DFT results

[DFT (PBEsol)] CuMn2InSe4 in I-42m, neutral O interstitial, 32-atom cell, from the pure elements: defect formation enthalpy ΔHf = -0.01 eV
[DFT (r2SCAN)] B₂AsP in P4̄m2, neutral B vacancy, pure-element reservoirs, 32-atom supercell: defect formation enthalpy ΔHf = 3.41 eV